Formula  Space group  Method  Result
Rh2PdGa2  P4/mbm  r2SCAN  volume-normalized absorption cross section of a small nanosphere in water (400–700 nm) 25 μm²/μm³; volume-normalized absorption cross section of a small nanosphere in water (700–1350 nm) 4.9 μm²/μm³
Y3P2Te  P-3m1  r2SCAN  width of the hyperbolic region 0.49 eV; mean interband ε″ (800–2500 nm) 7.1
Sc2ZrIr  Cmcm  r2SCAN  magnitude of e²qQ/h at the Zr site 36.4 MHz; highest pure quadrupole resonance frequency of zirconium 9.67 MHz
potassium hexacyanoplatinate(IV) (K2Pt(CN)6)  P-31m  r2SCAN  closest C–N contact distance 1.16 Å; closest Pt–C contact distance 2.01 Å; closest K–N contact distance 2.85 Å